Computed values

| Compound | Space group | System | Functional | Remark | Result |
|---|---|---|---|---|---|
| [Mn(C6H5N3)(H2O)5]²⁺ in aqueous solution | - | octahedral, sextet, ligand bound by 1 ring N, protonated at ring N; ligand, in any protonation state: benzotriazole | B3LYP-D4/C-PCM with no outer waters | - | maximum harmonic vibrational wavenumber 3831 cm⁻¹ |
| ZnEt2 adsorbed on hydroxylated monoclinic ZrO2(-111), with 4.5 bridging OH per nm² | - | coverage 0.75 per nm², intact | r2SCAN+rVV10 | a bond of the surface opens | net atoms-in-molecules (Bader) charge on the adsorbate 0.01 e; adsorption-induced vacuum level shift 0.11 eV |
| Si | - | N(Si)-Va(Si) complex, energetically preferred configuration in each charge state | DFT-HSE06 | - | shift of the defect formation energy on -1.5% hydrostatic volume change, q = +1, Fermi level pinned at the valence band maximum -280 meV; shift of the defect formation energy on +1.5% hydrostatic volume change, q = +1, Fermi level pinned at the valence band maximum 244 meV; change in defect formation energy at +2% biaxial strain in the (001) plane, most favorable orientation, charge state +1, Fermi level at the VBM 501 meV; strain-induced shift in formation energy for the lowest-energy defect orientation, uniaxial stress along [110], +1% strain, q = +1, E_F = E_VBM 36 meV |
| w-Al0.83Sc0.17N:Gd with Gd at 4.17% of cation sites | - | stress-free, Al38Sc8Gd2N48 SQS supercell, one configuration | r2SCAN+rVV10 | this method missed its lab check | electromechanical coupling factor kt² 11.7 % |
| Mo + Sn system (two neutral atoms in free space) | - | state: lowest found, energy reference: free atoms | scalar-relativistic Hartree-Fock | not checked against measurements | interaction potential at an internuclear distance of 1.4 Å 53.12 eV; interaction potential at an internuclear distance of 1.5 Å 36.08 eV; interaction potential at an internuclear distance of 1.6 Å 24.43 eV; interaction potential at an internuclear distance of 1.8 Å 11.21 eV; interaction potential at an internuclear distance of 2 Å 5.019 eV; interaction potential at an internuclear distance of 2.2 Å 2.078 eV |
| α-cristobalite SiO2(101) with 4.9 single Si-OH groups per nm² | - | reaction O-MoCl4* + H2O + H2O → O-MoCl3(OH)* + HCl + H2O (co-reactant's ligand exchange; following O-H* + MoCl5 → O-MoCl4* + HCl; the grafted Mo is bonded to one O of the surface), cell cross-section 1.63 nm² parallel to the surface | HSE06-D3(BJ)//r2SCAN+rVV10 with a ωB97M-V cluster correction | not checked against measurements | joint adsorption energy of the two molecules in the pre-reaction state, bound if negative -1.41 eV; reaction energy after desorption of the gaseous product, relative to the separated reactants 0.06 eV; energy of the adsorbed products relative to the separated reactants, before desorption -0.75 eV; total desorption energy for the two gaseous byproducts 0.81 eV |
| alpha-quartz GeO2 | No. 152 | Mo(Ge) | DFT-HSE06 | - | FWHM at 300 K of the luminescence from electron capture by a centre of charge +2 0.83 eV |
| Cl + Te system (two neutral atoms in free space) | - | lowest-energy electronic state found | scalar-relativistic r2SCAN | - | highest occupied molecular orbital energy at a separation of 1.2 Å -3.56 eV; highest occupied molecular orbital energy at a separation of 1.3 Å -3.65 eV; highest occupied molecular orbital energy at a separation of 1.4 Å -3.79 eV; highest occupied molecular orbital energy at a separation of 1.5 Å -3.96 eV; highest occupied molecular orbital energy at a separation of 1.6 Å -4.15 eV; highest occupied molecular orbital energy at a separation of 1.8 Å -4.58 eV |
| amorphous In-Zn-O with In:Zn = 1:1 | - | O atom (neighbours Zn at 1.93 Å (which has 4 O), In at 2.19 Å (4 O), In at 2.31 Å (6 O), In at 2.36 Å (7 O); 3.24 Å from the defect) at interstitial H (charge -1; as H on metal; nearest metals In at 1.8 Å, Zn at 2.3 Å, Zn at 2.7 Å, Zn at 2.9 Å and Zn at 3.0 Å) | LAK ΔSCF on r2SCAN geometries | not checked against measurements; a learned potential made the glass; usually not the lowest form at this charge; includes a lasting rearrangement of the glass; without the cell's charged background, about 0.2 eV higher per unit of positive charge | core-electron binding energy shift ΔCEBE of O 1s from the O mean in the defect-free film -0.51 eV |
| Cu | Fm-3m | cleavage through a sheet of Ru on Cu sites in the (111) plane, 4.52 Ru per nm² or 1 per 4 primitive cells of the plane, neutral cell, cut between atomic planes 2.06 Å apart | DFT-r2SCAN | this method missed its lab check | change in relaxed ideal work of fracture per Ru atom (energy at the new surface minus that in the bulk, negative if embrittling) 0.34 eV; relative change in relaxed work of separation with respect to the pure crystal 7.9 % |
| a-InGaZnO (In:Ga:Zn = 10:1:1) | - | In atom (bonded to 5 O; 3.18 Å from the defect) at an O vacancy (charge 0; the missing O was bonded to 3 In; nearest metals In at 1.8 Å, In at 1.8 Å, In at 3.0 Å, In at 3.2 Å and In at 3.5 Å) | LAK on r2SCAN geometries | such values missed their lab check, which had only other elements; a learned potential made the glass | ¹¹⁵In nuclear quadrupole coupling constant (C_Q) 172 MHz |
| gas-phase formation of CH3Si(CH3)2SiH3 and H2 from SiH(CH3)3 and SiH4 by silylation | - | - | PBE0-D3(BJ)//ωB97X-D3(BJ) | not checked against measurements | enthalpic barrier at 298 K from infinitely separated reactants along the singlet reaction path 275.4 kJ mol⁻¹ |
| an O vacancy in a stack of amorphous Al2O3 between W(110) electrodes | - | 1.4 Å from the electrode's outer plane at interface 1, at a site bonded to 1 Al + 3 W, 8.8×10¹³ per cm² | DFT-PBEsol | one site in one model; another form of the defect shifts it differently; only its sign was checked against measurements | change in the barrier to electrons at the gate electrode (positive when the effective work function goes up) -0.30 eV |
| a-InGaZnO (In:Ga:Zn = 3:1:1) | - | O atom (bonded to 2 In and 2 Zn; 3.87 Å from the defect) at interstitial H (charge -1; as a hydroxyl; nearest metals In at 2.5 Å, Zn at 2.7 Å, In at 2.7 Å, In at 2.8 Å and Zn at 3.1 Å) | HSE06 on r2SCAN geometries | such values missed their lab check; a learned potential made the glass; it may ionize in a larger cell; metals trap two of the electrons, and in HSE06 such forms are almost never as stable as charge +1 | C_Q (e²qQ/h) of ¹⁷O 2.92 MHz |
| gaseous Zr(NH2)4 | - | name: tetraamidozirconium | binary-encounter-Bethe (BEB) theory on Hartree-Fock orbitals with an ωB97M-V threshold | not checked against measurements; Hartree-Fock's electronic state may differ from DFT's | total ionization cross section at an incident electron energy of 70 eV 15.1 Å²; total ionization cross section at an incident electron energy of 100 eV 14.8 Å²; total ionization cross section at an incident electron energy of 200 eV 11.9 Å²; total ionization cross section at an incident electron energy of 500 eV 7.09 Å²; total ionization cross section at an incident electron energy of 1000 eV 4.32 Å² |
| *CH3N(CH2)CH3 → *CH3N(CH)CH3 + *H over Ru(0001) | - | - | r2SCAN+rVV10//rev-vdW-DF2 | not checked against measurements | ΔE_r (each adsorbed species calculated separately) -0.26 eV |
| gas-phase dissociative ionization e⁻ + BH2(NEt2) → BH2 + NEt2⁺ (rearranged) + 2 e⁻ | - | - | B2GP-PLYP-D3(BJ)//ωB97X-D3(BJ) | not checked against measurements | reaction threshold energy from thermochemistry at 0 K 10.61 eV |
| GaP | No. 216 | Be_Ga at the ISF on the (111) plane, charge state -1 | r2SCAN (VASP) | - | Bader charge on Be at the site closest to the fault plane 1.6 e; minimum Be–P separation for the site nearest the fault plane 2.218 Å; distance of the Be atom from its nominal position when occupying the site nearest the fault plane 0.00 Å; Bader charge of Be far from the fault 1.6 e; minimum Be–P distance far from the fault plane 2.215 Å; distance of the Be atom from its ideal site in the bulk-like region far from the fault 0.00 Å |
| near-interface Mg_Ga plus H in an a-Al2O3/a-InGa3Zn2O8 stack | - | 2.3 Å into the a-InGa3Zn2O8 from interface 1 | DFT-r2SCAN | one site in one model; shallow levels aren't counted | stable charge state across the a-InGa3Zn2O8 band gap 0.00 e |
| amorphous InGaZnO4 of low density (4.75 g/cm³) | - | In atom (neighbours O at 2.03, 2.10, 2.15 and 2.23 Å; H at 1.83 Å; nearest metal Ga at 2.96 Å; 1.83 Å from the defect) at an O vacancy holding one H (charge +1; as H on metal; the missing O was bonded to 3 In; nearest metals In at 1.9 Å, In at 2.1 Å, In at 2.1 Å, Zn at 3.2 Å and Zn at 3.4 Å) | DFT-r2SCAN | not checked against measurements; a learned potential made the glass; without the cell's charged background, about 0.2 eV higher per unit of positive charge; with the core hole its sign may differ | In 1s binding energy shift without final-state effects, relative to the In average in the defect-free film 0.10 eV; ΔE_B(In 1s, initial state) with respect to the same site in the defect-free cell 0.51 eV |
| a-InGaZnO (In:Ga:Zn = 3:1:2) | - | Ga atom (bonded to 5 O; 3.18 Å from the defect) at an O vacancy holding one H (charge +1; as H on metal; the missing O was bonded to 2 In and 1 Ga; nearest metals In at 2.0 Å, In at 2.4 Å, Ga at 2.4 Å, Ga at 3.2 Å and Zn at 3.5 Å) | LAK on r2SCAN geometries | such values missed their lab check; a learned potential made the glass | ⁷¹Ga quadrupolar coupling constant C_Q -18.8 MHz |
| (10-10)-oriented AlN with a clean surface | - | etch step *NH + HF(g) → F (on 1 Al) + *NH-H (HF splitting its H-F bond; once the site has reacted with 1 HF), simulation cell with a 0.93 nm² cross-section parallel to the surface | r2SCAN+rVV10 | not checked against measurements | E_ads before reaction (negative = bound) -1.51 eV; reaction energy from the separated reactants to the product -2.66 eV |
| SrTiO3 perovskite | - | (001) film clamped to the lattice of SrIrO3, space group Ima2, pseudocubic axes a ≤ b, single domain at 0 K and fixed strain | DFT (LDA) | the same calculation in r2SCAN+rVV10 missed its lab check; the cell is polar, so this may be a frozen ferroelectric's response; its symmetry isn't settled; omits the quantum motion that keeps real SrTiO3 non-polar | lower bound on the mean static permittivity 150; out-of-plane static dielectric constant 166; lower bound on the static permittivity along a 150; lower bound on the static permittivity along b 150; total (ionic + electronic) dielectric constant in the c direction 166 |
| (11-20)-oriented 180° domain wall in Al0.958B0.042N with the wurtzite structure | - | armchair inversion domain boundary, single random configuration of 240 sites | HSE06 on r2SCAN+rVV10 geometries | not checked against measurements | domain-wall energy 299 mJ/m²; mean E_b for domain wall motion by one step, wall kept flat 280 mJ/m² |